Simulation summary

non-crystalline In–Ga–Zn oxide with [In]:[Ga]:[Zn] = 1:2:1, Zn atom (bonded to 5 O; 3.34 Å from the defect) at an O vacancy holding two H (charge 0; as two H on metals; the missing O was bonded to 2 Ga and 1 Zn; nearest metals Ga at 1.7 Å, Zn at 2.6 Å, Ga at 2.6 Å, Ga at 3.1 Å and Ga at 3.1 Å)
functional: HSE06 on r²SCAN geometries
remark: such values missed their lab check; a learned potential made the glass; includes a lasting rearrangement of the glass
⁶⁷Zn quadrupolar coupling constant C_Q: 23.5 MHz

SrF2 surface with (111) orientation, reaction Sr* + 2 F* + 2 Hacnac(g) → Sr vacancy + Sr(acnac)2(g) + 2 HF(g) (acnac = 4-iminopent-2-en-2-olate) at a top Sr atom (originally bonded to 7 F), 1.29 nm² cell
functional: rev-vdW-DF2//r²SCAN+rVV10
remark: r2SCAN+rVV10 missed its lab check on which materials etch
energy of the overall reaction per atom removed: 6.29 eV

sapphire (aluminum(III) oxide), C_Al, net spin 1 μB at charge 0 and 0 μB at charge -1
functional: DD-r²SCAN
remark: it has rearranged away from the named sites
ΔQ in the one-dimensional configuration coordinate diagram (0/-1): 2.59 amu^½ Å
max. atomic displacement, 0/-1: 0.35 Å

amorphous indium zinc oxide with an atomic In:Zn ratio of 1:3, Zn atom (neighbours O at 1.87, 1.89 and 1.90 Å; nearest metal Zn at 2.72 Å; 3.52 Å from the defect) at interstitial H (charge +1; as a hydroxyl; nearest metals Zn at 2.3 Å, Zn at 2.5 Å, In at 2.6 Å, In at 2.9 Å and Zn at 2.9 Å)
functional: r²SCAN ΔSCF
remark: not checked against measurements; a learned potential made the glass; includes a lasting rearrangement of the glass; without the cell's charged background, about 0.2 eV higher per unit of positive charge
XPS chemical shift ΔEb of the Zn 2p level relative to its mean in the defect-free film: 0.60 eV

gaseous Sn(NH2)2, name: diamidotin
functional: binary-encounter-Bethe (BEB) theory on G0W0 levels//ωB97X-D3(BJ)
remark: not checked against measurements
total electron impact ionisation cross-section at 10 eV: 0.325 Å²
total electron impact ionisation cross-section at 12 eV: 1.31 Å²
total electron impact ionisation cross-section at 15 eV: 2.76 Å²
total electron impact ionisation cross-section at 20 eV: 5.09 Å²
total electron impact ionisation cross-section at 30 eV: 8.03 Å²
total electron impact ionisation cross-section at 50 eV: 10.1 Å²

YAG (yttrium aluminium garnet), Se_O
functional: DD-RSH-CAM
remark: a further charge may be stable
lowest thermodynamically stable charge state: 0.00 e

zinc-blende gallium monoarsenide, Te_As, charge +1
functional: r2SCAN meta-GGA
remark: such values missed their lab check, which had only other elements; one k-point can split like atoms by about 0.3 eV
ΔEB(Ga 2p) relative to the perfect crystal (initial state, mean of 4 atoms 2.7 Å from the defect centre): 0.46 eV

F atom transfer from adsorbed SiFI3 to the Si-terminated Mo5Si3(110) surface, leaving SiI3*
functional: harmonic transition-state theory on r²SCAN+rVV10//rev-vdW-DF2
remark: the same calculation in rev-vdW-DF2 missed its lab check on barriers; the path may rise further; only an estimate, as no saddle converged; further bonds break past the saddle
log10 k_fwd (s⁻¹) at 200 °C: 11.8
log10 k_fwd (s⁻¹) at 300 °C: 11.9
log10 k_fwd (s⁻¹) at 400 °C: 11.9
log10(k_rev/s⁻¹) at 300 °C, per site at unit coverages: 3.1
log10 γ at 300 °C, γ = reaction probability per gas-surface collision: 0.0